Computed values

the reaction Co(tmeda)* + O* → Co(CH3N(CH3)CH2CHN(CH3)CH3)* + OH* on Co(0001) (tmeda: tetramethylethylenediamine) was studied in RPBE//rev-vdW-DF2 (remark: this method puts whole depositions too far uphill), where its reaction energy (each species adsorbed separately) equals 1.27 eV.
Within optB88-vdW//rev-vdW-DF2, the surface reaction NiCl2* + H* → NiCl* + HCl* on NiSi(010) (setting b < a < c) with a mixed Ni/Si surface termination (remark: this method puts whole depositions too far uphill) is found to have a reaction energy (each species adsorbed separately) of 1.01 eV.
The reaction AsH2* + H* → AsH* + H2(g) (elimination from an adsorbed fragment; the group's H leaves with the other site's H, and its As atom bonds to that site) at two bonded surface atoms (In-AsH2 and P-H) on otherwise clean InP(110) (1.47 nm² cell) was studied in HSE06-D3(BJ)//r²SCAN+rVV10 (remark: not checked against measurements; the surface rearranged as it relaxed), where its reaction energy (to the separated products) equals 1.07 eV, its reaction energy (to the adsorbed products, before desorption) equals 1.01 eV and its desorption energy of the gaseous product equals 0.06 eV.
Rh(CH2CHCHCH2)* → Rh* + CH2CHCHCH2* on the Rh(100) surface was studied in optB88-vdW//rev-vdW-DF2 (remark: this method puts whole depositions too far uphill), where its reaction energy (each species adsorbed separately) equals -0.15 eV.
Within optB88-vdW//rev-vdW-DF2, CHC* → C2* + H* on Al-precovered Al/Rh-terminated RhAl(110) (15.8 Al/nm²) (simulation cell of 1.01 nm² in the surface plane) (remark: not checked against measurements; the surface itself rearranges; an adsorbed state may be short-lived) is found to have a reaction energy (each species adsorbed separately) of 0.65 eV.
the elementary step CH3CHCH* → CH3CCH* + H* on the Al/Cu-terminated θ-CuAl2(101) surface was studied in RPBE//rev-vdW-DF2 (remark: not checked against measurements), where its reaction energy (each species adsorbed separately) equals 0.31 eV.
Within ωB97M-V//r²SCAN+rVV10, the ligand transfer Cl* + HCOOH → HCOO* + HCl, which hands HCOO to a top Ga atom (originally bonded to 3 N and 2 Cl) on (0001) surface of GaN with an Cl : top-Ga ratio of 3 : 4 (lateral cell area of 1.05 nm²) (remark: not checked against measurements; other bonds change too; the polar slab has an unscreened field) is found to have a reaction energy (from the separated reactants to the adsorbed products, before desorption) of 0.56 eV.
Within r²SCAN+rVV10//rev-vdW-DF2, CH3NH(ads) → CH2NH(ads) + H(ads) on HfSi(210) (Si termination, b < c < a setting) (remark: not checked against measurements) is found to have a reaction energy (each species adsorbed separately) of 0.14 eV.
Within optB88-vdW//rev-vdW-DF2, the reaction N2H4* → NH2NH* + H* on Ru(0001) precovered with 1.3 dmbd per nm² (1.59 nm² cell, dmbd: 2,3-dimethylbutadiene) (remark: not checked against measurements) is found to have a reaction energy (each species adsorbed separately) of -0.55 eV.
The reaction I* + H* → HI(g) (recombinative desorption) at facing atoms of two dimer rows (Ge-I and Ge-H) on otherwise adsorbate-free Si(001)-(2×1) (2.36 nm² slab cell) was studied in HSE06-D3(BJ)//r²SCAN+rVV10 (remark: not checked against measurements; a state with two lone dangling bonds may have a lower, spin-polarized form), where its reaction energy (to the separated products) equals 2.14 eV.
The reaction As-Se + HCl → As-Cl + H-Se of one molecule with one As-Se bond in As2Se3 with an amorphous structure (at one 2.4 Å bond picked as typical, with the attacked As bonded to 3 Se, and the leaving Se to 1 Se and 1 As at an angle of 97° to the bond) was studied in r²SCAN+rVV10 (remark: this method missed its lab check on reaction energies; a learned potential made the glass; includes a lasting rearrangement of the glass), where its reaction energy (from the free gas and the empty glass, negative if favourable) equals 0.30 eV.
Within optB88-vdW//rev-vdW-DF2, the reaction TiCpCl3* → TiCpCl2* + Cl* on Si/Ti-terminated C54-TiSi2(131) (axes a < b < c) (remark: this method puts whole depositions too far uphill) is found to have a reaction energy (each species adsorbed separately) of -1.52 eV.
Within r²SCAN+rVV10//rev-vdW-DF2, cyclo[CH2CH2CH2CH2CH2CH2CH2CH]* → cyclo[CH2CH2CH2CH2CH2CH2CHCH]* + H* on Ir(100) (remark: not checked against measurements) is found to have a reaction energy (each species adsorbed separately) of -0.87 eV.
Within RPBE//rev-vdW-DF2, the reaction WO2F2* → WO2F* + F* on Si-terminated tetragonal WSi2(112) precovered with 4.8 O per nm² (1.24 nm² cell) (remark: this method puts whole depositions too far uphill; the surface itself rearranges) is found to have a reaction energy (each species adsorbed separately) of -0.41 eV.
the reaction CH3CC* → CH2CC* + H* on Si/Ti-terminated Ti5Si3(0001) was studied in optB88-vdW//rev-vdW-DF2 (remark: not checked against measurements; the program warned about an electronic state), where its reaction energy (each species adsorbed separately) equals -0.19 eV.
The ligand transfer F* + SiCl4 → Cl* + SiFCl3, which hands Cl to a top In atom (originally bonded to 6 F; already with 1 Cl in place of as many F) on (01-12) surface of InF3 (lateral cell area of 1.17 nm²) was studied in r²SCAN+rVV10 (remark: not checked against measurements; other bonds change too), where its reaction energy (from the separated reactants to the adsorbed products, before desorption) equals -0.94 eV.
Within r²SCAN on r²SCAN+rVV10 geometries, the reaction Si-N + H2 → Si-H + H-N of one molecule with one Si-N bond in amorphous Si46N32C26H28 (SiCN:H, [H] = 21 at.%) (mean value for 3 representative bonds) (remark: the same calculation in r2SCAN+rVV10 missed its lab check on reaction energies; the glass is a bond-switching model; this glass's gap and easiest reactions may be those of defects; many such bonds gave no path; at some sites the attacked bond doesn't fully break) is found to have a reaction energy (from the free gas and the empty glass, negative if favourable) of 1.44 eV.
The ligand transfer F* + Ga(CH3)3 → CH3* + GaF(CH3)2, which hands CH3 to a top Ga atom (originally bonded to 5 F) on GaF3(01-12) at its fivefold site (2.01 nm² cell) was studied in RPBE//r²SCAN+rVV10 (remark: not checked against measurements), where its reaction energy (from the separated reactants to the separated products) equals 0.24 eV, its reaction energy (from the separated reactants to the adsorbed products, before desorption) equals -0.80 eV and its desorption energy of the gaseous product equals 1.03 eV.
The reaction O-H* + FeCp2 → O-Fe(C5H5)* + CpH (first ligand exchange) on α-cristobalite SiO2(101) with 4.9 single Si-OH groups per nm² (1.63 nm² slab cell) was studied in ωB97M-V//r²SCAN+rVV10 (remark: not checked against measurements; the path was followed in a higher electronic state), where its reaction energy (from the separated reactants to the adsorbed products, before desorption) equals 0.44 eV and its desorption energy of the gaseous product equals 0.17 eV.
Within r²SCAN+rVV10, the reaction Zn-O + H2O → Zn-OH + H-O of one molecule with one Zn-O bond in ZnSnO3 with an amorphous structure (single representative site, bond length 2.06 Å, nearest neighbors 4 O for the attacked Zn and 3 Zn and 1 Sn for the leaving O, whose other bonds lie at 86°, 109° and 118° to the breaking bond) (remark: this method missed its lab check on reaction energies; a learned potential made the glass; other bonds change too; the search is unsure in glasses with a metal) is found to have a reaction energy (from the free gas and the empty glass, negative if favourable) of 0.58 eV.
The reaction Si-O + HCl → Si-Cl + H-O of one molecule with one Si-O bond in amorphous Al2SiO5 (at one 1.57 Å bond picked for a low transition state, with the attacked Si bonded to 4 O, and the leaving O to 1 Si and 1 Al at an angle of 134° to the bond) was studied in PBE0-D3(BJ) on r²SCAN+rVV10 geometries (remark: the same calculation in r2SCAN+rVV10 missed its lab check on reaction energies; a learned potential made the glass; other bonds change too; the search is unsure in glasses with a metal; the attacked bond doesn't fully break; includes a lasting rearrangement of the glass), where its reaction energy (from the free gas and the empty glass, negative if favourable) equals 0.16 eV.
Within optB88-vdW//rev-vdW-DF2, RuHCl(CO)3* + H* → RuCl(CO)3* + H2* on RuAl(110) (Al/Ru termination) (remark: this method puts whole depositions too far uphill) is found to have a reaction energy (each species adsorbed separately) of -0.02 eV.
The etch step (*Si)(*SiH)SiI2 + I(g) → (*Si)SiI3 + *SiH• (I• breaking the Si-Si chain bond; once the site has reacted with 1 HI) on Si(110) with one H on each top Si atom (lateral cell area of 1.25 nm²) was studied in HSE06-D3(BJ)//r²SCAN+rVV10 (remark: not checked against measurements; other bonds change too; without the halogen atom's spin-orbit coupling), where its reaction energy (from the separated reactants to the product) equals -1.50 eV.
Within rev-vdW-DF2, the reaction Ta((CH3)3CN)(HN(CH3)2)(N(CH3)2)2(NH2)* → Ta((CH3)3CN)(N(CH3)2)2(NH2)* + HN(CH3)2* on N-terminated ε-TaN(10-11) (remark: this method puts whole depositions too far uphill) is found to have a reaction energy (each species adsorbed separately) of -2.20 eV.
Al(CH3)3Cl* + TiCl3* -> Al(CH3)2Cl* + Ti(CH3)Cl3* on Al-terminated Al3Ti (110) was studied in rev-vdW-DF2 (remark: this method puts whole depositions too far uphill; an adsorbate has partly split), where its reaction energy (each species adsorbed separately) equals -0.68 eV.
the elementary step AlBr2Cl* → AlBr2* + Cl* on D0₂₃-type ZrAl3(110) with Al termination was studied in r²SCAN+rVV10//rev-vdW-DF2 (remark: this method puts whole depositions too far uphill), where its reaction energy (each species adsorbed separately) equals -0.05 eV.
Within optB88-vdW//rev-vdW-DF2, I elimination from adsorbed cyclo[CH(SiI3)CHCHCHCH] to cyclo[CH(SiI2)CHCHCHCH]* and I* on the tetragonal MoSi2(110) surface terminated by both Mo and Si (remark: not checked against measurements) is found to have a reaction energy (each species adsorbed separately) of -1.34 eV.
Within optB88-vdW//rev-vdW-DF2, OC(O)CHC(O)O* + O* → OC(O)CC(O)O* + OH* on Pt(111) (remark: not checked against measurements) is found to have a reaction energy (each species adsorbed separately) of 0.14 eV.
the reaction Zr(cyclo[CCHCHCHCH])CpCl2* → ZrCpCl2* + cyclo[CCHCHCHCH]* on Si-terminated ZrSi2(021) (axes c < a < b) was studied in optB88-vdW//rev-vdW-DF2 (remark: this method puts whole depositions too far uphill), where its reaction energy (each species adsorbed separately) equals -0.46 eV.
Within r²SCAN+rVV10//rev-vdW-DF2, SiH2I2* → SiH2I* + I* on Co-precovered Co/Si-terminated CoSi(100) (20.5 Co/nm²) (simulation cell of 1.17 nm² in the surface plane) (remark: not checked against measurements; the energy of spin polarization is rev-vdW-DF2's; an adsorbed state may be short-lived; it may split as it lands; the slab's lower magnetic state isn't used) is found to have a reaction energy (each species adsorbed separately) of -3.08 eV.
The ligand transfer Cl* + Zn(CH3)2 → CH3* + ZnCl(CH3), which hands CH3 to a top Hf atom (originally bonded to 4 O and 3 Cl) on chlorinated (-111) facet of m-HfO2 carrying 9.2 Cl per square nanometre (lateral cell area of 1.31 nm²) was studied in RPBE//r²SCAN+rVV10 (remark: not checked against measurements; a far lower form of the product probably exists; includes the strain of a crowded layer; the product has a lower form), where its reaction energy (from the separated reactants to the separated products) equals 1.22 eV and its desorption energy of the gaseous product equals -0.32 eV.
Within r²SCAN+rVV10//rev-vdW-DF2, CH2CNHCH2(ads) → CH2CNHCH(ads) + H(ads) on the Ni(111) surface (remark: not checked against measurements) is found to have a reaction energy (each species adsorbed separately) of -0.09 eV.